DFT results

| formula | space group | case | method | CBM effective mass [m_e] |
|---|---|---|---|---|
| B₃N₂P | Imm2 | [100] axis strained uniaxially by +1.6% | GFN1-xTB (tight binding) | 0.65 |
| aluminum monoselenide (AlSe) | - | atomically thin sheet, uniaxially strained by -0.75% along a shortest lattice vector | PBEsol+D3(BJ) | 0.34 |